Calculated properties

vapor-phase conversion of SiH(CH<sub>3</sub>)<sub>3</sub> and SiH<sub>3</sub>N(CH<sub>3</sub>)<sub>2</sub> into SiH(CH<sub>3</sub>)<sub>2</sub>(N(CH<sub>3</sub>)<sub>2</sub>) and SiH<sub>3</sub>CH<sub>3</sub> via exchange of ligands | ωB97X-D3(BJ) | new Si–N bond length in the first product 1.73 angstrom | Mayer bond order of the first product's new silicon–nitrogen bond 1.09 | Hirshfeld charge of Si in the first product 0.39 e | r_Si–C (new bond in product 2) 1.87 angstrom | Mayer bond order of the new Si-C bond in the second product 1.10 | Hirshfeld charge at the Si center of the second product 0.31 e
gas-phase dissociative electron attachment e⁻ + CoH(cod) → Co(cod) + H⁻, cod: 1,5-cyclooctadiene | PBE0-D3(BJ)//ωB97X-D3(BJ) (remark: not checked against measurements; a ground state's spin is unsure) | thermodynamic threshold (T = 0 K) 2.02 eV
Ga on Hf's site near the interface of amorphous HfO2 on amorphous In3GaZn2O8, 1.2 Å into the amorphous HfO2 from interface 2, at a site bonded to 6 O | HSE06 hybrid DFT (remark: one site in one model) | spin-only total magnetic moment of the supercell, charge state +1 0.00 Bohr magnetons | shortest bond distance from the Ga atom, to a neighbouring O, charge state +1 1.847 angstrom | partial charge of the gallium atom from intrinsic atomic orbitals, charge state +1 1.04 e
In-Ga-Zn oxide (amorphous, 1:4:1 metal atomic ratio), Ga atom (bonded to 4 O; 2.15 Å from the defect) at an O vacancy (charge +2; the missing O was bonded to 1 Ga and 2 Zn; nearest metals Ga at 2.2 Å, Zn at 2.4 Å, Zn at 2.6 Å, Ga at 3.2 Å and Ga at 3.5 Å) | r2SCAN meta-GGA (remark: not checked against measurements; a learned potential made the glass; includes a lasting rearrangement of the glass; without the cell's charged background, about 0.2 eV higher per unit of positive charge; with the core hole its sign may differ) | Ga 1s BE shift (initial state only) vs. mean Ga BE of the defect-free film 0.45 eV | initial-state Ga 1s core-level shift (CLS) from the same atom's binding energy in the pristine structure 0.90 eV
a-GaZnO (Ga:Zn = 5:1), O atom (neighbours Ga at 1.79 Å (which has 3 O), Ga at 2.02 Å (5 O), Ga at 2.16 Å (5 O); 3.0 Å from the defect) at an O vacancy (charge +1; the missing O was bonded to 3 Ga; nearest metals Ga at 1.5 Å, Ga at 1.7 Å, Ga at 3.0 Å, Ga at 3.2 Å and Ga at 3.6 Å) | HSE06 on r2SCAN geometries (remark: a learned potential made the glass; this form is never the stable one in HSE06) | spin-up minus spin-down s-electron count in the atomic PAW sphere 0.003 electrons | on-site p spin magnetisation within the PAW radius 0.068 electrons
polar orthorhombic (Pca21) ZrO2 with Sc on 12.5% of the cation sites and W on 6.25% of the cation sites, stress-free, one quasi-random Zr26Sc4W2O64 cell, uniform polarization reversal with the polar and spacer layers swapping roles | DFT (PBEsol) (remark: not checked against measurements; another path to the same state is lower) | transition-state energy for polarization switching, relative to the initial polar state 66.7 meV per formula unit
pristine (0001) facet of Ru, ordered monolayer of the phosphonic acid C6H2F5O3P (R-PO(OH)2 → RPO3H* + ½ H2, R = pentafluorophenyl), grafting density 3.97 molecules/nm², 2 per simulation cell | optB88-vdW on rev-vdW-DF2 geometries (remark: not checked against measurements) | average reaction energy per adsorbate (uncoated surface and gas as reference, negative = favourable) -2.84 eV
aqueous equilibrium [Ce(C<sub>10</sub>H<sub>12</sub>N<sub>2</sub>O<sub>8</sub>)(H<sub>2</sub>O)<sub>2</sub>]⁻ ⇌ [Ce(C<sub>10</sub>H<sub>12</sub>N<sub>2</sub>O<sub>8</sub>)(OH)]²⁻ + H<sub>2</sub>O + H⁺, ligand, in any protonation state: ethylenediaminetetraacetate | ωB97M-V/SMD//B3LYP-D4 with 12 explicit outer waters (remark: this method missed its lab check; the method's mean absolute error on like measurements is 1.6 log units) | negative base-10 logarithm of the acid dissociation constant at 25 °C 13.3 | ΔG°_rxn(25 °C) 75.7 kJ mol⁻¹
GeSe<sub>2</sub> in the amorphous state, reaction Se-Se + HCl → Se-Cl + H-Se of one molecule with one Se-Se bond, bond length 2.35 Å at one typical site, Se under attack bonded to 1 Se and 1 Ge, leaving Se to 1 Se and 1 Ge, inclined 96° to the bond | r2SCAN+rVV10 (remark: not checked against measurements; a learned potential made the glass) | pre-reaction complex (PRC) formation energy from the free gas molecule and the empty glass host -0.25 eV
ZB indium phosphide, nearest-neighbor V<sub>P</sub>–S<sub>P</sub> pair, charge +1, spin 1/2, about C1 symmetry, nucleus: S with 3 In at 2.58 to 2.61 Å, part of the defect, 6.27 Å from the atom with the most spin | HSE06 hybrid DFT (remark: this charge is never the stable one) | quadrupole coupling constant (QCC) eQV_zz/h for sulfur-33 8.26 MHz | electric field gradient asymmetry parameter 0.10 | spin density integrated over the atom's Voronoi cell 0.020 electrons | site-projected net spin of s character (PAW sphere) 0.005 electrons | spin-up minus spin-down p occupation in the atom's PAW sphere 0.006 electrons
4H-SiC in P63mc, Mg on Si's site next to P on C's site, 4H polytype, charge +1, spin 1, on the quasi-cubic site of C and the quasi-cubic site of Si, about Cs symmetry, nucleus: Si with 4 C at 1.85 to 1.88 Å, 1.85 Å from the atom with the most spin, mean of 2 alike, the higher in isotropic coupling's size of 2 such | r2SCAN on HSE06 geometries | spin density integrated over the atom's Voronoi cell 0.000 electrons
nickel disilicide (NiSi<sub>2</sub>) in Fm-3m, #225, Au in solid solution, chemical-potential range limited by precipitation of the pure elements or by vacancies forming spontaneously, without other compounds as competing phases | optB86b-vdW on r2SCAN geometries (remark: the same calculation in r2SCAN missed its lab check) | equilibrium activation energy Q for diffusion via Si vacancies in the Ni-rich limit, measured from its lowest-energy site 1.52 eV | equilibrium activation energy for diffusion by the Si vacancy mechanism, relative to its most stable site (Si-rich limit) 2.01 eV
an extra Cl atom in amorphous Ta75Si25, in one cell, at the highest saddle of the easiest endless path, with nearby atoms Si 2.34, Ta 2.37, Ta 2.38, Ta 2.40, Ta 2.80 Å away, without zero-point energy | RPBE on rescaled r2SCAN geometries (remark: not checked against measurements; the glass itself settled at a site, which makes this unsure; a most stable site has a host atom moved to another place, and a lower one may have been missed; for H in metallic glasses such barriers are mostly above the measured ones; a learned potential made the glass) | diffusion barrier 2.42 eV
α-aluminum oxide, nearest-neighbor Zr<sub>Al</sub>–Mg<sub>Al</sub> pair, charge -1, spin 1/2, about C1 symmetry, nucleus: Al with 6 O at 1.84 to 2.01 Å, 3.52 Å from the atom with the most spin | HSE06 hybrid DFT | quadrupole coupling constant C<sub>Q</sub>(²⁷Al) -5.90 MHz | electric field gradient asymmetry parameter 0.35 | spin density integrated over the atom's Voronoi cell 0.005 electrons | site-projected net spin of s character (PAW sphere) 0.002 electrons | spin-up minus spin-down p occupation in the atom's PAW sphere 0.002 electrons | d-orbital spin population in the atom's PAW sphere 0.001 electrons
the aqueous cleavage of the Si-O bond of Si(OH)3-OH by OH⁻, 4 further explicit waters, etchant at 1 mol/L, associative path | ωB97M-V/C-PCM//B3LYP-D4 (remark: this method missed its lab check) | Gibbs free energy barrier at 25 °C (largest rise from the reactants or any preceding minimum) 49.5 kJ mol⁻¹ | log10 of the per-bond transition state theory rate in s⁻¹ at 25 °C in 1 M etchant 4.1
amorphous Si<sub>2</sub>N<sub>2</sub>O (NH<sub>2</sub>: 1.7 nm⁻², OH: 3.4 nm⁻², NH: 3.4 nm⁻²), surface Si atom (bonded to O and 2 N, and to C of the adsorbate; 2.0 Å below the adsorbate-free surface's top heavy atom) beside reacted CF2 (inserted into a surface Si-N bond), 0.85 nm⁻² coverage | r2SCAN+rVV10 (remark: one small patch, and a learned potential made the glass; the surface is metastable, as it has a lower form; other products may be lower) | length of the Si–O bond 1.62 angstrom | smallest bonded Si–N distance 1.71 angstrom | maximum Si–N bond length 1.73 angstrom | length of the Si-C bond to the adsorbed species 1.91 angstrom
gaseous WOCl4(py), name: tetrachlorooxo(pyridine)tungsten | binary-encounter-Bethe (BEB) theory on Hartree-Fock orbitals with an ωB97M-V threshold (remark: not checked against measurements) | σ<sub>ion</sub> (total, electron impact, 12 eV) 0.323 Å² | σ<sub>ion</sub> (total, electron impact, 15 eV) 2.75 Å² | σ<sub>ion</sub> (total, electron impact, 20 eV) 8.69 Å² | σ<sub>ion</sub> (total, electron impact, 30 eV) 17.7 Å² | σ<sub>ion</sub> (total, electron impact, 50 eV) 25.7 Å² | σ<sub>ion</sub> (total, electron impact, 70 eV) 27.6 Å²
gas-phase dissociation Pt(CO)3(SMe2)⁻ (in loosely held pieces) → Pt(CO)3⁻ + Me2S | ωB97M-V//ωB97X-D3(BJ) (remark: not checked against measurements) | 0 K dissociation energy 0.27 eV
surface reaction Pt(CH<sub>2</sub>CHCH<sub>2</sub>)<sub>2</sub>_ads → Pt(CH<sub>2</sub>CHCH<sub>2</sub>)_ads + CH<sub>2</sub>CHCH<sub>2</sub>_ads over Pt(111) | optB88-vdW//rev-vdW-DF2 (remark: this method puts whole depositions too far uphill) | ΔE of reaction with adsorbates at infinite separation -0.21 eV
near-interfacial V_O in an amorphous Al<sub>2</sub>O<sub>3</sub>/InGaZnO<sub>4</sub> bilayer, both layers amorphous, 2.0 Å into the a-Al<sub>2</sub>O<sub>3</sub> from interface 1 | r2SCAN meta-GGA (remark: one site in one model; one charge is only metastable; the defect moves or rebonds away from this site; a lower structure may be missing; the same calculation in HSE06 missed its lab check) | E(+2/+1) − E<sub>V</sub>, with E<sub>V</sub> of amorphous InGaZnO<sub>4</sub> 3.66 eV | E(+2/0) − E<sub>V</sub>, with E<sub>V</sub> of amorphous InGaZnO<sub>4</sub> 2.61 eV
CCCHCHO* on Rh(100) | rev-vdW-DF2 | net charge of the adsorbed species by Bader analysis -0.83 e | Δφ on adsorption at 1.16 nm² per adsorbate -0.22 eV | ω<sub>max</sub> of the adsorbate (harmonic) 3028 cm^-1
BN in F-43m, Be on B's site next to interstitial H, charge -1, spin 1/2, about C3v symmetry, nucleus: B with 4 N at 1.54 to 1.59 Å and 1 H at 1.62 Å, 1.62 Å from the atom with the most spin, mean of 3 alike | r2SCAN on HSE06 geometries (remark: this charge is never the stable one) | boron-11 quadrupole coupling constant (QCC) -0.48 MHz | spin density integrated over the atom's Voronoi cell 0.003 electrons
bare (100) surface of MgO, ordered monolayer of the sulfonic acid C12H26O3S (R-SO3H → RSO3* + H*, R = dodecyl, H* on a surface anion), grafting density 3.79 molecules/nm², 1 per simulation cell | optB88-vdW on rev-vdW-DF2 geometries (remark: not checked against measurements) | average reaction energy per adsorbate (uncoated surface and gas as reference, negative = favourable) -3.20 eV
6-cation-layer unsupported (101) slab of anatase TiO<sub>2</sub> (space group I41/amd), 2×1, bare, 2 Al for Ti and 1 O vacancy per cell (39 Å²), dopants in the cation layer just beneath the outermost one | one-shot HSE06 on r2SCAN+rVV10 orbitals and geometries (remark: not checked against measurements) | solution energy (taking up corundum and giving off rutile TiO2) 0.765 eV per Al